Calculated properties

NpPd₃K₂S₆ (Fmmm)
functional: DFT (r2SCAN)
formation enthalpy: -1.13 eV per atom

Ca2RuGa6 (P-3m1)
functional: DFT (r2SCAN)
formation enthalpy: -0.44 eV per atom

BaV2F6 (P-31m)
functional: r²SCAN+U
formation enthalpy: -3.38 eV per atom

Mg₃LaSi₂ (C2/m)
functional: DFT (r2SCAN)
formation enthalpy: -0.39 eV per atom